Calculated properties

We ran PBE0-D3(BJ)//ωB97X-D3(BJ) on the gas-phase protolysis Cu(iPr-amd) + HI → CuI + HiPr-amd (HiPr-amd: N,N'-diisopropylacetamidine, iPr-amd: N,N'-diisopropylacetamidinate) (remark: the same calculation in ωB97M-V missed its lab check on transition metals' reaction enthalpies) and found that its heat of reaction ΔH at 298 K is -116.2 kJ/mol.
We ran r²SCAN on slip by 1/2[1-11] on (110) in cubic V [Im3̄m, No. 229] (remark: not checked against measurements) and found that its γus (normal relaxation only) is 714 mJ/m², its normalized displacement at the GSFE curve maximum, with atoms relaxed only normal to the fault plane is 0.5 and its ideal shear strength (atoms relaxed only normal to the slip plane) is 8.54 GPa.
When an N atom (in C2H6N; bonded to 2 C, and to Al of the surface) of the adsorbed product of the step Hf(NMe2)4 → Hf(NMe2)3* + NMe2* on bare AlN(10-10) (coverage 1.08 per nm²) is calculated with PBEsol ΔSCF on r2SCAN+rVV10 geometries (remark: its lab check passed, but had no case like this; the product may have lower forms), the N 1s core-electron binding energy (CEBE) from the adsorbate-free substrate's vacuum level on a scale anchored to one measured line is 402.91 eV and the N 1s binding energy shift relative to the substrate peak is 1.56 eV.
We ran DD-PBE0 on HSE06 geometries on a vacancy of C next to a vacancy of C in 4H-SiC [P63mc] (4H polytype, charge -1, spin 1/2, on the quasi-cubic site of C and the quasi-cubic site of C, about C1 symmetry, nucleus: Si with 3 C at 1.88 to 1.89 Å, with the most spin) (remark: the isotropic part lacks core polarization) and found that its isotropic part of the ²⁹Si hyperfine tensor is -389 MHz and its anisotropic HF interaction constant b for ²⁹Si (defined by A∥ = a + 2b) is -43.7 MHz.
When the reaction AlH2(Me-amd)* → AlH(Me-amd)* + H* on Al-terminated RuAl(100) (Me-amd: N,N'-dimethylacetamidinate) is calculated with rev-vdW-DF2 (remark: this method puts whole depositions too far uphill), the surface reaction energy ΔE, each adsorbate in its own cell is 0.55 eV.
When the reaction O-GaMe2* + H2O → O-GaMe(OH)* + CH4 (co-reactant's ligand exchange; following O-H* + GaMe3 → O-GaMe2* + CH4; the grafted Ga is bonded to two O of the surface) on amorphous InGaZnO4 with 6.9 OH per nm² (1.16 nm² cell) is calculated with r2SCAN+rVV10 (remark: not checked against measurements; one patch of a glass that a learned potential made), the E_ads before reaction (negative = bound) is -1.04 eV and the energy of reaction from isolated reactants to isolated products, at the best site identified is -1.33 eV.
We ran harmonic transition-state theory on RPBE//rev-vdW-DF2 on SiBrN(CH₃)₂* → SiN(CH₃)₂* + Br* on the Si-terminated C54-TiSi₂(111) surface and found that its log10(kf/s⁻¹) at 200 °C is 10.6, its log10(kf/s⁻¹) at 300 °C is 11.1, its log10(kf/s⁻¹) at 400 °C is 11.5 and its log10 of the reverse rate coefficient in s⁻¹ per surface site at 300 °C, for unit coverages of the reacting species is 11.6.
We ran scalar-relativistic r2SCAN on a free pair of neutral aluminum and thallium atoms (lowest electronic state found, interaction energy divided by the bare nuclear Coulomb repulsion) (remark: not checked against measurements; lacks spin-orbit coupling, which matters here) and found that its V(r)/[Z₁Z₂e²/(4πε₀r)] at a separation of 1.6 Å is 0.00110, its V(r)/[Z₁Z₂e²/(4πε₀r)] at a separation of 1.8 Å is 0.000465, its V(r)/[Z₁Z₂e²/(4πε₀r)] at a separation of 2 Å is 0.000105, its V(r)/[Z₁Z₂e²/(4πε₀r)] at a separation of 2.2 Å is -9.3e-05 and its V(r)/[Z₁Z₂e²/(4πε₀r)] at a separation of 2.4 Å is -0.000192.
We ran ωB97X-D3(BJ) on gaseous GeH3(OiPr)⁺ (doublet, cation of: isopropoxygermane) and found that its distance from the germanium centre to a ligand hydrogen atom is 1.525 Å, its Ge–O distance is 1.918 Å, its smallest H–Ge–H bond angle is 115 °, its largest H–Ge–H bond angle is 117 °, its smallest H–Ge–O bond angle is 99 ° and its largest ∠H–Ge–O is 102 °.
When interstitial H (Hᵢ) diffusion in rhombohedral perovskite LaAlO₃ (path: the lowest for long-range travel, charge +1) is calculated with HSE (remark: rough, as the host's stress is far from linear; a rival form or path lies close; an unconfirmed saddle; not checked against measurements), the pressure derivative of the migration barrier, dE_m/dP is 0.6 Å³, the slope of migration energy vs. tensile biaxial strain in the (001) plane is -7 meV/%, the (∂Em/∂ε)_min over orientations, uniaxial stress along [100], tension positive is -82 meV/% and the upper limit over orientations of the slope of hopping barrier versus tensile strain, uniaxial loading along [100] is 47 meV/%.
We ran transition-state theory on HSE06-D3(BJ)//r2SCAN+rVV10 on the reaction [C5H7O2]* + MoCp2H2 → H* + [C5H7O2]MoH(C5H5)2 (MoCp2H2 = bis(cyclopentadienyl)dihydridomolybdenum) at a full inhibitor layer of acetylacetone (enol) (bound by Hacac + NH2* → C5H7O2* + NH3; 3.4 per nm²), less one molecule per cell, on a-Si₃N₄ slab terminated by NH₂ (4.3 nm⁻²) and NH (4.3 nm⁻²) (A = 1.16 nm², P = 10 Pa) (remark: not checked against measurements; a higher saddle may lie on the way; a spectator ligand has slipped on or left its metal; an unconfirmed saddle; its edge-sharing tetrahedra may be unusually reactive; one patch of a glass that a learned potential made; the separated products may be too high; the slab has a lower form; with estimated vibrations) and found that its log10 of the site-normalized net reaction rate in s⁻¹ at 150 °C, with competing channels neglected is -51.1, its log10 of the site-normalized net reaction rate in s⁻¹ at 250 °C, with competing channels neglected is -41.7 and its log10 of the site-normalized net reaction rate in s⁻¹ at 350 °C, with competing channels neglected is -35.2.
When the aqueous cleavage of the Si-O bond of Si(OH)3-OSn(OH)3 (a cluster model of a silicate of Sn) by H3PO4 (3 further explicit waters, etchant at 1 mol/L, associative path) is calculated with PBE0-D3(BJ)/SMD//B3LYP-D4 (remark: this method missed its lab check; includes the metal's uptake of water; the metal may hold too few waters; forms with a further bridge, which can be much lower, were left out), the free energy of the pre-reaction complex with respect to the isolated reactants at 25 °C is -35.2 kJ/mol, the Gibbs energy of activation Δ‡G for TS1 measured from the isolated reactants (formation of the Si-O bond, 25 °C) is 5.3 kJ/mol, the ΔG for forming the first intermediate, an adduct, from the separate reactants at 25 °C is -1.3 kJ/mol, the Gibbs free energy of the second transition state (H transfer) relative to the separated reactants at 25 °C is 4.7 kJ/mol, the G_rel of intermediate 2 (adduct, 25 °C, reference: reactants at infinite separation) is 4.6 kJ/mol and the relative free energy ΔG of the adduct INT3 at 25 °C with the separated reactants as reference is 14.7 kJ/mol.
We ran PBEsol ΔSCF on r2SCAN+rVV10 geometries on a C atom (in C4H9S; bonded to 2 H, C and S) of reacted BuSH (split into C4H9S (on Ru) and H (on Ru)) on Ru(0001) (clean surface) (adsorption density 0.99 nm⁻²) (remark: its lab check passed, but had no case like this; other products may be lower) and found that its C 1s core-level binding energy (CLBE, Fermi-level reference, aligned to one measured peak) is 284.90 eV.
When a loss peak (mostly the antisymmetric N-H stretch of weakly hydrogen-bonded NH2 bonded to Si) in the infrared difference spectrum (after less before, reacting groups only, field normal to the surface, 20 cm-1 line width) of the step N-H* + SiMe3(NMe2) → N-SiMe3* + HNMe2 on (101) facet of SiO₂ (α-cristobalite) terminated by NH₂ at an areal density of 4.9 nm⁻² (lateral cell size 1.6 nm²) is calculated with r2SCAN+rVV10 (remark: not checked against measurements; one of several forms of this termination; the product may have lower forms), the IR band strength lost per cell, taken as that of one line with the same peak amplitude is 6.2 km/mol.
We ran r2SCAN+rVV10 on HfCl4 adsorbed on a full inhibitor layer of butanethiol (bound by BuSH + OH* → C4H9S* + H2O; 5.7 per nm²) on native cobalt oxide, modelled as wurtzite CoO(0001) with 5.7 bridging OH/nm² (lateral cell area: 1.40 nm²) (remark: not checked against measurements) and found that its non-dissociative adsorption energy (negative if bound) is -0.33 eV.
We ran ωB97M-V/C-PCM//B3LYP-D4 on the aqueous cleavage of the Si-O bond of SiF-O at a corner of the cage Si4O6, whose other corners bear H (a cluster model of SiO2) by F⁻ (3 additional explicit water molecules, 1 M etchant, associative mechanism) (remark: this method missed its lab check; the change with temperature is unreliable; rough, as its top isn't a saddle) and found that its log10 of the per-bond transition state theory rate in s⁻¹ at 80 °C in 1 M etchant is 4.5.
We ran r2SCAN ΔSCF on r2SCAN+rVV10 geometries on a Ta atom (bonded to 5 Cl, and to O of the surface) of intact adsorbed TaCl5 on Mo(110), with half a layer of O in threefold hollows (2×1) (coverage 0.89 per nm²) (remark: its lab check passed, but had no case like this; its calibration, in a metal, may not carry over; at best metastable, as a reacted form is lower; less sure for a transition metal in a compound) and found that its Ta 4f7/2 core-level binding energy (CLBE, Fermi-level reference, aligned to one measured peak) is 25.33 eV.
When gaseous Ni(NH2)2⁺ (doublet, cation of: diamidonickel) is calculated with ωB97X-D3(BJ) (remark: a ground state's spin is unsure), the zero point energy (ZPE) is 1.343 eV, the ω_min (harmonic) is 94 1/cm and the highest normal-mode frequency (harmonic) is 3597 1/cm.
We ran CCSD(T)//ωB97X-D3(BJ) on the vapor-phase oxidative addition (OA) step Ru(CH₂CHCHCH₂)(CO)₂ + NH₃ → RuH(CH₂CHCHCH₂)(NH₂)(CO)₂ (remark: the same calculation in ωB97M-V missed its lab check on transition metals' reaction enthalpies; a species has a lower, rearranged form) and found that its heat of reaction ΔH at 298 K is 30.6 kJ/mol.
When a single Ru atom adsorbed on W(110) precovered with a (2×1) half monolayer of O in threefold hollows is calculated with transition-state theory on rev-vdW-DF2 with r2SCAN+rVV10's prefactor (remark: the same calculation in r2SCAN+rVV10 missed its lab check on barriers; the adatom is metastable, as it's lower once it enters or rearranges the surface), the k_hop,2 per path, second-easiest direction (T = 25 °C) is 7.5e-11 s⁻¹, the k_hop,2 per path, second-easiest direction (T = 100 °C) is 2.6e-06 s⁻¹, the k_hop,2 per path, second-easiest direction (T = 250 °C) is 0.39 s⁻¹ and the k_hop,2 per path, second-easiest direction (T = 400 °C) is 290 s⁻¹.
We ran HSE06-D3(BJ)//r2SCAN+rVV10 on the etch step *OH + *OH → *O + H2O(g) (H2O forming from OH and a neighbouring OH; once the site has reacted with 2 HF) on α-Al₂O₃ (0001), clean surface (lateral cell area of 1.37 nm²) (remark: not checked against measurements; the initial surface may have a lower form) and found that its kinetic barrier is 1.52 eV and its backward barrier from the adsorbed product state is 0.04 eV.
We ran transition-state theory on r2SCAN+rVV10 on the etch step (*Si)2SiCl2 → the surface without it + SiCl2(g) (SiCl2 leaving; once the site has reacted with 1 HCl) on Si(100)-(2×1) passivated with one H per dimer atom (two per dimer) (lateral cell area of 1.18 nm²) (remark: this method missed its lab check on barriers; a spin crossing wasn't calculated; its electronic state is in doubt; the products lie above the transition state; the saddle may be that of another motion) and found that its decimal logarithm of the rate constant for surmounting the barrier (s⁻¹) at T = 25 °C is -37.5, its decimal logarithm of the rate constant for surmounting the barrier (s⁻¹) at T = 250 °C is -15.1 and its decimal logarithm of the rate constant for surmounting the barrier (s⁻¹) at T = 600 °C is -3.1.
When the gas-phase dissociative electron attachment e⁻ + Fe(CO)3(PH3) → Fe(CO)2(PH3)⁻ + CO is calculated with r2SCAN-D4//ωB97X-D3(BJ) (remark: not checked against measurements; the double hybrid and the other functionals disagree; a ground state's spin is unsure), the thermodynamic threshold energy at 0 K is 0.54 eV.
When an isolated pair of neutral H and Ga atoms (lowest electronic state found, classical scattering by the repulsive part of the potential, H striking Ga at rest, by laboratory energy) is calculated with scalar-relativistic r2SCAN (remark: not checked against measurements), the nuclear stopping cross-section εn at an incident energy of 101 eV is 2.29 eV Å², the nuclear stopping cross-section εn at an incident energy of 304 eV is 3.06 eV Å², the nuclear stopping cross-section εn at an incident energy of 1014 eV is 3.70 eV Å² and the nuclear stopping cross-section εn at an incident energy of 3043 eV is 3.44 eV Å².
When an In atom (with a share of the trapped electrons; neighbours O at 2.14, 2.15, 2.20 and 2.22 Å; nearest metal In at 3.02 Å; 1.61 Å from the defect) at an O vacancy (charge 0; the missing O was bonded to 4 In; nearest metals In at 1.6 Å, In at 2.0 Å, In at 2.2 Å, In at 2.6 Å and Ga at 3.7 Å) in non-crystalline In–Ga–Zn oxide with [In]:[Ga]:[Zn] = 4:1:1 is calculated with LAK ΔSCF on r2SCAN geometries (remark: not checked against measurements; a learned potential made the glass; it may ionize in a larger cell), the In 3d binding energy relative to the average for indium in the defect-free film is -0.51 eV.
We ran r²SCAN on Ir on W's site in amorphous W2N (mean over sites) (remark: a learned potential made the glass) and found that its Ir Bader charge is -1.10 e, its atomic volume of Ir from Bader analysis is 18.9 Å³, its magnetic moment of Ir is 0.0 μB and its shortest Ir–X distance (X = any atom) is 2.42 Å.
When a free pair of neutral selenium and rubidium atoms (lowest electronic state found, relative to the separated-atom limit) is calculated with scalar-relativistic LDA (remark: not checked against measurements), the two-body interaction energy at 0.3 Å separation is 8060.5 eV, the two-body interaction energy at 0.35 Å separation is 5441.6 eV, the two-body interaction energy at 0.4 Å separation is 3781.7 eV, the two-body interaction energy at 0.45 Å separation is 2698.7 eV, the two-body interaction energy at 0.5 Å separation is 1995.4 eV and the two-body interaction energy at 0.6 Å separation is 1108.0 eV.
When loss of chlorine to the surface, cyclo[C(CH₂CH₃)(SiCl₃)CHCHCHCH]* → cyclo[C(CH₂CH₃)(SiCl₂)CHCHCHCH]* + Cl*, on Ni-terminated δ-Ni₂Si(100) (axes b < a < c) is calculated with RPBE//rev-vdW-DF2 (remark: not checked against measurements), the surface reaction energy ΔE, each adsorbate in its own cell is -0.88 eV.
When the gas-phase reaction Ru(allyl)2(CO)2 → Ru(allyl)(CO)2 + allyl is calculated with a collision-limit estimate on ωB97M-V//PBE0-D3(BJ) (remark: not checked against measurements; unsure, as CCSD(T) disagrees), the upper-limit estimate of log10(k∞ / s⁻¹) at T = 200 °C is -5.6, the upper-limit estimate of log10(k∞ / s⁻¹) at T = 300 °C is -1.0 and the upper-limit estimate of log10(k∞ / s⁻¹) at T = 400 °C is 2.2.
When a free pair of neutral hydrogen and nickel atoms (lowest electronic state found, relative to the separated-atom limit) is calculated with scalar-relativistic ωB97M-V (remark: not checked against measurements), the two-body interaction energy at 0.25 Å separation is 396.6 eV, the two-body interaction energy at 0.3 Å separation is 255.5 eV, the two-body interaction energy at 0.35 Å separation is 169.4 eV, the two-body interaction energy at 0.4 Å separation is 115.3 eV, the two-body interaction energy at 0.45 Å separation is 80.37 eV and the two-body interaction energy at 0.5 Å separation is 57.15 eV.
When the reaction Fe(NO)(g) → Fe(g) + NO(g) is calculated with ωB97M-V//ωB97X-D3(BJ) (remark: not checked against measurements; a ground state's spin is unsure; spin-contaminated), the BDE at 0 K is 0.79 eV.
We ran r²SCAN on an O atom (of a hydroxyl; neighbours Ga at 1.97 Å (which has 5 O), Ga at 2.14 Å (5 O), Ga at 2.16 Å (4 O); H at 1.001 Å; 1.0 Å from the defect) at interstitial H (charge -1; as a hydroxyl; nearest metals Ga at 2.6 Å, Ga at 2.6 Å, Ga at 2.8 Å, Ga at 2.8 Å and Ga at 2.9 Å) in amorphous Ga2O3 (remark: such values missed their lab check; a learned potential made the glass; metals trap two of the electrons, and in HSE06 such forms are almost never as stable as charge +1; the sign means little, as η is near 1) and found that its ¹⁷O quadrupolar coupling constant C_Q is 3.79 MHz and its asymmetry parameter of the nuclear quadrupole interaction is 0.99.